Formula	Symmetry	System	Method	Remark	Result
H_O defect, a single H in place of O, in a-SnO2	-	charge -1, with H bonded to Sn at 1.74 Å, Sn at 2.05 Å, and 2.39 Å from the nearest O	r2SCAN meta-GGA	a learned potential made the glass; this method's wavenumbers just missed their lab check	largest harmonic wavenumber of the hydrogen vibrations 1765 1/cm; net Bader charge of H -0.40 e
bilayer of HfSSe (S-Hf-Se from the bottom) on HfSSe (Se-Hf-S from the bottom) midway between AcB CaB and AcB AbC stacking	-	sites lettered from the bottom, anions in capitals	HSE06-D3(BJ) on r2SCAN+rVV10 geometries	not checked against measurements; sensitive to the layer spacing, which this method didn't relax	energy relative to AcB CaB stacking 18.06 meV per unit cell
near-interface V_O for SiO2 on polar 4H-SiC faces, model 3	-	3.2 Å into the amorphous SiO2 from interface 1, the Si face, (0001), of 4H-SiC against SiO2, at a site bonded to 2 Si	HSE06 hybrid DFT	one site in one model; one charge is only metastable; this method missed its lab check	vertical (-2 → -1) level relative to the valence band maximum of 4H-SiC 2.44 eV; Franck-Condon relaxation energy in charge state -1 after the vertical transition from -2 1.14 eV; mass-weighted structural difference between the equilibrium geometries in charge states -1 and -2 3.0 amu^½ Å
MoC	P-6m2	indium hopping between interstitial positions	optB86b-vdW on r2SCAN geometries	not checked against measurements	migration barrier within the (001) plane 2.20 eV; upper bound on the barrier to 3D long-range migration, E_m 3.96 eV; highest saddle-point energy along the In diffusion path relative to bulk In 14.08 eV; energy cost of the true interstitial over the most stable form, where it replaces a host atom on its site 1.96 eV; direct interstitial hopping barrier (no intermediate substitutional configuration) 3.35 eV
a-GaZnO (Ga:Zn = 1:1)	-	Ga atom (bonded to 4 O at 1.83 to 1.87 Å), defect-free, quenched sample 8	r2SCAN meta-GGA	such values missed their lab check; a learned potential made the glass	⁷¹Ga quadrupole coupling C_Q (eQV_zz/h) 19.5 MHz; electric field gradient asymmetry parameter 0.15
rocksalt PbSe	Fm-3m	substitutional manganese impurity at the lead site (Mn_{Pb})	r2SCAN+rVV10	-	net atomic charge of Mn from Bader analysis, defect charge state 0 1.18 e
InGaZnO4 (amorphous, surface OH: 6.9 nm⁻²)	-	band of the O-H stretch of OH bonded to Ga (one mode per cell) at the reacting site after the step O-Si(SiCl3)Cl2* + H2O → O-Si(SiCl3)Cl(OH)* + HCl (earlier: Si2Cl6 binds at O-H and loses Cl as HCl; SiCl3 = trichlorosilyl), 1.2 nm² cell	DFT (PBEsol)	not checked against measurements; one small patch, and a learned potential made the glass; another conformer than in r2SCAN+rVV10; the product may have lower forms; rough, from few k-points	sum of the two in-plane components of the infrared intensity per cell 87 km/mol
reaction Ir(Me-amd)(CO)2* → Ir(CO)2* + Me-amd* on Ir(111) precovered with 7.4 O per nm²	-	1.61 nm² cell, Me-amd: N,N'-dimethylacetamidinate	r2SCAN+rVV10//rev-vdW-DF2	the same calculation in rev-vdW-DF2 missed its lab check on clean surfaces' barriers; DFT didn't follow the whole path; it binds differently on the clean surface	transition-state energy relative to that on the clean surface, both referenced to the gas phase 1.73 eV
solid Os(tfac)2(CO)2	-	molecular crystal, space group P-1, 2 formula units per primitive cell, hypothetical packing copied from the Ru analogue, an ordered model of a disordered crystal	rev-vdW-DF2	-	lowest zone-center optical phonon frequency 13 1/cm
amorphous-phase GeS2	-	reaction S-S + CH3OH → S-OCH3 + H-S of one molecule with one S-S bond, at one 2.05 Å bond picked as typical, with the attacked S bonded to 1 S and 1 Ge, and the leaving S to 1 S and 1 Ge at an angle of 93° to the bond	r2SCAN on r2SCAN+rVV10 geometries	barely checked against measurements; a learned potential made the glass; probably about 0.2 eV too low, to judge by coupled cluster on molecules; the highest of 2 saddles	transition-state energy relative to the gas-phase molecule and pristine glass 2.52 eV; reaction barrier measured from the molecule's most stable state beside the bond 2.49 eV
Si3N4 on the polar faces of Al0.25Ga0.75N	-	N atom (bonded to 2 Al at 1.83 to 1.99 Å and 2 Ga at 1.90 to 1.91 Å; 4.6 Å from the defect's centre; 1.3 Å into the Al0.25Ga0.75N from the interface at the N face (000-1) of Al0.25Ga0.75N) at an N vacancy (charge +1; 5.8 Å into the Al0.25Ga0.75N from the interface at the N face (000-1) of Al0.25Ga0.75N) in a stack	HSE06 ΔSCF	atoms' shifts narrowly missed their lab check; one small model of the interface	E_B(N 1s) − ⟨E_B⟩(N 1s inside defect-free Al0.25Ga0.75N) 0.05 eV
SiClI3* → SiI3* + Cl* on the Mo/Si-terminated (110) surface of tetragonal MoSi2	-	-	r2SCAN+rVV10//rev-vdW-DF2	not checked against measurements	reaction energy with each species adsorbed separately -0.53 eV
α-cristobalite SiO2(101) surface with 4.9 single silanol groups per nm²	-	band of the O-H stretch of weakly hydrogen-bonded OH bonded to Si (the higher in wavenumber of 2 such; one mode per cell) at the reacting site after the step Mg-O-H* + HfCl4 → Mg-O-HfCl3* + HCl (earlier: MgCp2 binds at O-H and loses Cp as CpH, then H2O replaces the grafted group's Cp with OH, releasing CpH), 1.6 nm² cell	rev-vdW-DF2	such values missed their lab check in r2SCAN+rVV10; the product may have lower forms	harmonic frequency 3649 1/cm
amorphous In-Ga oxide (In:Ga = 3:1)	-	O atom (neighbours Ga at 1.87 Å (which has 4 O), Ga at 2.12 Å (5 O), In at 2.16 Å (4 O), In at 2.38 Å (5 O); 2.46 Å from the defect) at interstitial H (charge -1; as H on metal; nearest metals In at 1.9 Å, In at 2.0 Å, Ga at 2.7 Å, In at 3.2 Å and In at 3.2 Å)	LAK ΔSCF on r2SCAN geometries	not checked against measurements; a learned potential made the glass; usually not the lowest form at this charge; includes a lasting rearrangement of the glass; without the cell's charged background, about 0.2 eV higher per unit of positive charge	O 1s core-level binding energy shift relative to the O average in the defect-free film 0.21 eV
diamond-cubic Ge	Fd-3m	B on Ge's site next to N on Ge's site, net spin 2 μB at charge -2 and 1 μB at charge -3	r2SCAN meta-GGA	one charge is never the lowest (negative U); the spin is unsure; it has rearranged away from the named sites; the pair isn't bound at some charges; one charge would lose its carrier to a band; this method missed its lab check	(2-/3-) triple acceptor level above the valence band 0.46 eV; (2-/3-) triple acceptor level below the conduction band -0.01 eV
MgZnO2 (Pmc21) with 3.12% of the O sites occupied by H (1.3×10²¹ cm⁻³)	-	ordered alloy, periodic array of neutral dopants, site beside 2 Mg and 2 Zn, at the undoped r2SCAN lattice, site symmetry m, no spin-orbit coupling	TASK on r2SCAN geometries	not checked against measurements; another form is close in energy, and other methods may prefer it	no. of mobile electrons per dopant atom 1